DFT results

BaIn(BO3)F2 (P63/m) by r2SCAN => Ba-site Vzz -3.84 ×10²¹ V/m², asymmetry parameter of the electric field gradient at Ba 0.00, Ba quadrupolar coupling constant CQ (absolute value) 21.9 MHz, highest Ba NQR frequency 11.0 MHz, In-site Vzz 5.12 ×10²¹ V/m², asymmetry parameter of the electric field gradient at In 0.00
tetragonal AgPdTi (I4mm) by r2SCAN => perceptual lightness L* 74, a* 3, yellowness (b*) 2, chroma C* 3
trigonal RuMgRbBr6 (P312) by HSE06 => largest absolute integrated magnetization in any Ru atomic sphere 0.81 μB
monoclinic Nb13AgO33 (C2) by r2SCAN => electron effective mass along the b axis 0.47 m0, electron mass parallel to the c-axis 1.2 m0
orthorhombic AgLaBaS3 (Cmcm) by r²SCAN+rVV10 => pressure derivative of the band gap -22.6 meV/GPa, calculated ∂Eg/∂(ln V) 1.15 eV, calculated volume deformation potential of the minimum direct band gap 0.12 eV, inverse volume compressibility 50.9 GPa
triclinic Ti5MnTe10 (P-1) by r²SCAN+rVV10 => stiffness matrix element C44 23.7 GPa, stiffness matrix element C55 31.2 GPa, stiffness matrix element C66 29.0 GPa, stiffness matrix element C14 -0.6 GPa, stiffness matrix element C15 -2.8 GPa, stiffness matrix element C16 4.7 GPa
tetragonal AlGaZn2Sr (I4mm) by r2SCAN => Zn quadrupolar coupling constant CQ (absolute value) 6.33 MHz, highest Zn NQR frequency 1.90 MHz, Ga-site Vzz 0.40 ×10²¹ V/m², asymmetry parameter of the electric field gradient at Ga 0.00, Ga quadrupolar coupling constant CQ (absolute value) 1.66 MHz, highest Ga NQR frequency 0.831 MHz
tetragonal InTiSc2N (P4/mmm) by r2SCAN => average atomic basin volume of scandium from Bader analysis 11.4 Å3, average atomic basin volume of titanium from Bader analysis 13.3 Å3, average atomic basin volume of indium from Bader analysis 33.7 Å3, average atomic basin volume of nitrogen from Bader analysis 13.9 Å3